Computed values

Within RPBE//rev-vdW-DF2, the reaction MoHCp(CO)3* → MoH(CO)3* + (Cp)* on Mo(110) (remark: this method puts whole depositions too far uphill) is found to have a surface reaction energy ΔE, each adsorbate in its own cell of 0.09 eV.
The reaction GeH3* + H* → GeH2* + H2(g) (elimination from an adsorbed fragment; the group's H leaves with the other site's H) at two bonded surface atoms (Si-GeH3 and Si-H) on otherwise H-covered Si(110) (1.25 nm² cell) was studied in RPBE//r2SCAN+rVV10 (remark: not checked against measurements; may be too high, as the path was followed without spin), where its activation energy equals 2.19 eV and its overall activation energy, largest rise from any state to a later one, with desorption included equals 2.19 eV.
A Ga atom (neighbours O at 1.83, 1.83, 1.86 and 1.88 Å; nearest metal Ga at 2.97 Å; 3.51 Å from the defect) at interstitial H (charge +1; as a hydroxyl; nearest metals In at 2.6 Å, Zn at 2.6 Å, Ga at 2.7 Å, In at 2.8 Å and Zn at 2.8 Å) in a-InGaZnO$_4$ (low density, 5.24 g/cc) was studied in r2SCAN ΔSCF (remark: not checked against measurements; a learned potential made the glass; without the cell's charged background, about 0.2 eV higher per unit of positive charge), where its Ga 2p binding energy relative to the average for gallium in the defect-free film equals 0.17 eV.
A substitutional Cr impurity at the Si site in β-Si$_3$N$_4$ (charge 0, spin 1, about Cs symmetry, nucleus: Si with 4 N at 1.73 Å, 3.04 Å from the atom with the most spin) was studied in HSE06, where its ∫(ρ↑ − ρ↓) dV over the atom's Voronoi cell equals 0.004 electrons, its s contribution to the site's PAW-sphere spin magnetisation equals 0.001 electrons, its integrated p spin density inside the atomic PAW sphere equals 0.003 electrons and its N$_d$↑ − N$_d$↓ in the atom's PAW sphere equals 0.001 electrons.
Within LAK on r2SCAN geometries, an In atom (neighbours O at 2.07, 2.11, 2.11, 2.22 and 2.22 Å; nearest metal Ga at 3.27 Å; 2.59 Å from the defect) at interstitial H (charge +1; as a hydroxyl; nearest metals In at 2.6 Å, In at 2.8 Å, In at 2.9 Å, In at 3.0 Å and Ga at 3.1 Å) in amorphous multicomponent oxide with In, Ga and Zn cations in a mole ratio of 2:2:1 (remark: such values missed their lab check, which had only other elements; a learned potential made the glass; the sign means little, as η is near 1) is found to have a C_Q(¹¹⁵In) of 181 MHz and a η$_Q$ of 0.98.
Within HSE06-D3(BJ)//r2SCAN+rVV10, the reaction O-Hf(NEtMe)3* + AcOH → O-Hf(NEtMe)2(OAc)* + HNEtMe (co-reactant's ligand exchange; following O-H* + Hf(NEtMe)4 → O-Hf(NEtMe)3* + HNEtMe; the grafted Hf is bonded to one O and one OH of the surface) on hydroxylated α-cristobalite SiO$_2$(101) with 4.9 single silanols per nm² (periodic surface cell, 1.63 nm²) (remark: not checked against measurements; includes a rearrangement after desorption; other bonds change too) is found to have an energy of desorption of the gaseous product of -0.22 eV.
zinc at the coincidence-lattice interface of copper (111) with the nitrogen-terminated (0001) face of WC-type TaN (1 solute per 0.66 nm², 4:3 surface unit cell match, twist angle 30°, TaN strain -0.6% and -0.6%) was studied in RPBE (remark: the same calculation in r2SCAN missed its lab check; an idealized interface, with no sites tried inside the TaN; the fracture surfaces are metastable), where its Δ(2γ_int) per solute atom in the Rice-Wang model, solute on the TaN fracture surface (negative = embrittling) equals 0.48 eV.
Within transition-state theory on optB88-vdW//r2SCAN+rVV10, the reaction MoO2Br2 → MoO2Br* + Br* on bare Ru(0001) surface (1.01 nm² supercell, gas pressure 10 Pa) (remark: r2SCAN+rVV10 missed its lab check on sticking probabilities; an upper limit; no saddle was found; the adsorbed molecule has a nearly broken bond) is found to have a log10 of the net turnover frequency in s⁻¹ at 150 °C, neglecting competing reactions of 4.2, a log10 of the net turnover frequency in s⁻¹ at 250 °C, neglecting competing reactions of 4.1, a log10 of the net turnover frequency in s⁻¹ at 350 °C, neglecting competing reactions of 4.1 and a log10 of the net turnover frequency in s⁻¹ at 450 °C, neglecting competing reactions of 4.1.
Within transition-state theory on r2SCAN+rVV10, tricarbonyl(trimethylenemethane)ruthenium adsorbed on a full inhibitor layer of butylphosphonic acid (bound by BuPO3H2 → PC4H10O3* + ½ H2; 5.4 per nm²) on bare W(110) (1.48 nm² cell, gas at 10 Pa) (remark: not checked against measurements; with estimated vibrations) is found to have a log10(equilibrium coverage) of the molecularly adsorbed species at 250 °C, as a fraction of sites and with reactions neglected of -9.8.
Within rev-vdW-DF2//r2SCAN+rVV10, Hf(OiPr)4 adsorbed on hydroxylated α-Al2O3(0001), with 15.3 bridging OH per nm² (molecularly adsorbed at 0.73 per nm²) (remark: not checked against measurements; counts from the monomer, though the vapour can be largely dimers) is found to have an electronic adsorption energy ΔE$_{ads}$, exothermic negative of -1.92 eV.
Within r2SCAN, the Cu interstitial in monoclinic HfO$_2$ is found to have a nearest-neighbour distance d$_{NN}$ of Cu (neighbour: O), charge +3 of 1.83 angstrom and a nearest-neighbour distance d$_{NN}$ of Cu (neighbour: O), charge -1 of 1.95 angstrom.
Within B2GP-PLYP-D3(BJ)//ωB97X-D3(BJ), gaseous WHF (name: fluorohydridotungsten) (remark: not checked against measurements; a ground state's spin is unsure) is found to have an adiabatic electron affinity E$_{ea}$ of 1.12 eV and a vertical electron detachment energy of the anion of 1.25 eV.
the Σ3 (110)/(114)[1$\bar{1}$0] asymmetric tilt grain boundary of CsCl-structured NiAl was studied in LAK + Landauer transport (remark: the same calculation in r2SCAN missed its lab check on pure metals' clean boundaries), where its area-specific resistance equals 0.764 fΩ m², its average reflection probability R for electrons incident from the (110) grain equals 44.4 %, its average reflection probability R for electrons incident from the (114) grain equals 42.9 % and its area-normalised Landauer conductance, G/A equals 0.5713 ×10¹⁵ S/m².
Within LC-ωPBE-D3(BJ)/SMD//B3LYP-D4, Si-Cl bond cleavage in Si(SiH$_3$)$_3$-Cl (cluster model of halogen-etched Si) by aqueous HF$_2$⁻ (3 more waters included explicitly, 1 mol dm⁻³ etchant, proceeds directly with no adduct) (remark: this method missed its lab check; no saddle was found, so a constrained structure stands in for it) is found to have a Gibbs energy at 25 °C of the activated complex (forming Si···F, breaking Si···Cl) minus that of the isolated reactants of 56.9 kJ/mol.
the HF-induced splitting of the Si–N bond in a water-solvated silicon nitride cluster (Si(NH$_2$)$_2$F-NHSiH$_3$) (no further explicit waters, etchant at 1 mol/L, associative path) was studied in PBE0-D3(BJ)/SMD//B3LYP-D4 (remark: this method missed its lab check), where its Gibbs energy change ΔG for forming the prereaction complex from the separated reactants at 25 °C equals -15.2 kJ/mol, its G$_{rel}$ of the Si–F bond-forming, H-transfer transition state TS1 (25 °C, zero at separated reactants) equals 47.7 kJ/mol, its G$_{rel}$ of the intermediate (adduct, 25 °C, separated reactants as reference) equals -38.1 kJ/mol, its ΔG‡(TS2) with respect to the separated reactants for Si–N bond scission at 25 °C equals -36.3 kJ/mol and its relative Gibbs energy of the post-reaction complex (25 °C, separated reactants as zero) equals -48.2 kJ/mol.
Within scalar-relativistic MP2, an isolated pair of neutral S and In atoms (lowest electronic state found, head-on collision, by centre-of-mass energy) (remark: not checked against measurements) is found to have a classical turning point at 1 eV of 1.751 angstrom, a classical turning point at 3 eV of 1.681 angstrom, a classical turning point at 10 eV of 1.529 angstrom, a classical turning point at 30 eV of 1.314 angstrom, a classical turning point at 100 eV of 1.035 angstrom and a classical turning point at 300 eV of 0.802 angstrom.
an isolated pair of neutral Al and Kr atoms (lowest electronic state found, relative to the separate atoms) was studied in scalar-relativistic ωB97M-V (remark: not checked against measurements), where its interatomic potential energy U(r) at r = 1.8 Å equals 5.762 eV, its interatomic potential energy U(r) at r = 2 Å equals 2.997 eV, its interatomic potential energy U(r) at r = 2.2 Å equals 1.601 eV, its interatomic potential energy U(r) at r = 2.4 Å equals 0.857 eV, its interatomic potential energy U(r) at r = 2.6 Å equals 0.446 eV and its interatomic potential energy U(r) at r = 2.8 Å equals 0.215 eV.
Within HSE06 + Boltzmann transport with a constant mean free path, Ti$_2$Rh (I4/mmm, #139) (relaxed using the r2SCAN functional) (remark: not checked against measurements) is found to have a transverse ordinary magnetoresistance Δρ/ρ$_0$ (three-axis mean, B × mean free path = 100 T·nm) of 0.42 %, a transverse ordinary magnetoresistance Δρ/ρ$_0$ (three-axis mean, B × mean free path = 1000 T·nm) of 19 %, a three-axis-averaged longitudinal orbital magnetoresistance at Bλ = 100 T·nm of 0.22 % and a three-axis-averaged longitudinal orbital magnetoresistance at Bλ = 1000 T·nm of 11 %.
Within r2SCAN, Y_Al at the (0001) I1 stacking fault in AlN (P6$_3$mc, #186) (net charge 0 e) is found to have a Bader charge of Y at the site nearest the fault plane of 1.96 e, a d$_{min}$(Y–X) at the site nearest the fault plane, X = any neighboring atom of 2.158 angstrom, a Q$_{Bader}$(Y), far from the fault of 1.97 e, a shortest interatomic distance to Y at a site far from the fault of 2.158 angstrom and a V$_{rel}$ (far from the fault) of 12.8 Å^3.
An O atom (of a hydroxyl; neighbours Ga at 2.07 Å (which has 5 O), In at 2.23 Å (6 O), In at 2.25 Å (5 O); H at 0.978 Å; 0.98 Å from the defect) at interstitial H (charge +1; as a hydroxyl; nearest metals Ga at 2.5 Å, In at 2.7 Å, Zn at 2.7 Å, In at 2.9 Å and Ga at 2.9 Å) in amorphous multicomponent oxide with In, Ga and Zn cations in a mole ratio of 1:2:1 was studied in r2SCAN (remark: such values missed their lab check; a learned potential made the glass), where its C_Q(¹⁷O) equals -5.88 MHz and its η$_Q$ equals 0.30.
Within r2SCAN + Boltzmann transport with a constant mean free path, rock salt HfN (Fm$\bar{3}$m, #225) (relaxed using the r2SCAN functional) (remark: this method missed its lab check) is found to have an ordinary Hall effect (OHE) coefficient at 295 K (weak field, negative for electrons) of -1.18 ×10⁻¹⁰ m³/C.
Ti_Sc at the Σ5 (310)[001] STGB in L1₂ Al$_3$Sc (Sc-site substitution, d = 3.7 Å from the GB plane, GB area per solute 1.06 nm²) was studied in r2SCAN (remark: not checked against measurements), where its E$_{seg}$ relative to a substitutional site in bulk Al$_3$Sc (negative if bound) equals -0.25 eV.
Within RPBE//rev-vdW-DF2, cyclo[CH2CH2CH2CH2CH] adsorbed on Mo/Si-terminated tetragonal MoSi2(110) (remark: the same calculation in rev-vdW-DF2 missed its lab check) is found to have an E$_f$ (vs. CH$_4$(g), H$_2$(g)) of 5.08 eV.
a slab model of the monoclinic ZrO$_2$ (100) surface (P21/c, free-standing, 6 cation layers) (28 Å² surface cell, 4 H$_2$O added to each of the top and bottom faces) was studied in one-shot HSE06 on r2SCAN+rVV10 orbitals and geometries (remark: not checked against measurements; some molecules are loosely bound and turn easily; sensitive to the arrangement of H), where its ionization energy shift with respect to the bare film (referenced to the bulk band edge, average of both faces) equals -0.05 eV.
Within TASK, interstitial H near the interface of monoclinic ZrO2(001) on amorphous SiO2 (0.9 Å into the amorphous SiO2 from interface 1, bonded to 1 O at charge +1, bonded to 1 Si at charge -1) (remark: one site in one model; includes a wider rearrangement of the stack; its depth differs with its charge; the same calculation in HSE06 missed its lab check) is found to have a defect level (+1/-1) measured from the valence band edge of monoclinic ZrO$_2$ of 3.35 eV.
Within r2SCAN with HSE06 band edges, As on S's site in zinc-blende ZnS (F-43m) (in the growth that favours it most, with chemical potentials relative to the elements of -0.22 eV for As and -1.75 eV for S) (remark: an unsure finite-size correction; not checked against measurements) is found to have a formation energy at the VBM for charge state +3 of 1.32 eV.
The reaction CF3COOH → O2CCF3* + H* (with the H going to the surface's N) on clean TiN(100) (1.16 nm² supercell, gas pressure 10 Pa) was studied in transition-state theory on rev-vdW-DF2//r2SCAN+rVV10 (remark: this method missed its lab check on sticking probabilities; no saddle was found; the product can fall back, so it assumes a further step that takes 1 s), where its log10 of the net turnover frequency in s⁻¹ at 150 °C, neglecting competing reactions equals 4.4, its log10 of the net turnover frequency in s⁻¹ at 250 °C, neglecting competing reactions equals 2.9, its log10 of the net turnover frequency in s⁻¹ at 350 °C, neglecting competing reactions equals 0.2 and its log10 of the net turnover frequency in s⁻¹ at 450 °C, neglecting competing reactions equals -1.7.
Within RPBE//r2SCAN+rVV10, the etch step ClF3(g) → ClF2 (on 3 Pd) + F (on 3 Pd) (ClF3 breaking its Cl-F bond) on bare Pd(111) surface (1.05 nm^2 surface supercell) (remark: not checked against measurements; its electronic state is in doubt) is found to have a product energy with respect to the separated reactants of -2.29 eV.
Within HSE06 on r2SCAN geometries, an O atom (neighbours Ga at 1.89 Å (which has 4 O), Ga at 1.95 Å (4 O), Ga at 1.99 Å (5 O); H at 1.54 Å; 1.54 Å from the defect) with the most spin in its sphere at interstitial H (charge 0; as H on metal; nearest metals Ga at 1.8 Å, Ga at 1.9 Å, Ga at 2.4 Å, Ga at 2.9 Å and Ga at 3.0 Å) in glassy Ga$_2$O$_3$ (remark: a learned potential made the glass; the structure isn't a minimum in HSE06; this form is never the stable one in HSE06) is found to have a contact hyperfine parameter for O-17 of -162 MHz, a ¹⁷O HFC tensor principal value of least magnitude of -120 MHz, a principal ¹⁷O HFCC (middle in magnitude) of -121 MHz and an oxygen-17 principal hyperfine parameter A of largest magnitude of -247 MHz.
the gas-phase reaction Ru(cyclo[CHCHCHCHN])(EtCp) + Si(NH2)4 → Ru(EtCp)(NH2) + Si(NH2)3(cyclo[NCHCHCHCH]) (second reactant: a molecular model of an amino group; surface modeled: silicon nitride) was studied in PW6B95-D3(BJ)//ωB97X-D3(BJ) (remark: not checked against measurements), where its enthalpy of the singlet transition state for step 2 of 2 relative to the separated reactants at 298 K equals 91.3 kJ/mol.
Within RPBE on r2SCAN geometries, Ru interstitial in a-Ta$_4$N (largest interstitial voids as initial sites, relaxed, arithmetic mean over sites) (remark: the same calculation in r2SCAN missed its lab check; a learned potential made the glass; single hops understate the barrier to diffusion) is found to have a min E$_m$ (single hop) of 1.81 eV and a transition-state solution energy for the easiest hop, relative to bulk ruthenium of 1.20 eV.
The reaction Hf-O + NH3 → Hf-NH2 + H-O of one molecule with one Hf-O bond in amorphous HfSiO4 (at one 2.07 Å bond picked as typical, with the attacked Hf bonded to 6 O, and the leaving O to 1 Si and 2 Hf at angles of 100° and 141° to the bond) was studied in r2SCAN+rVV10 (remark: a learned potential made the glass; other bonds change too; the attacked bond doesn't fully break), where its zero-point contribution to the energy of reaction (referenced to the isolated molecule and pristine glass) equals 0.14 eV.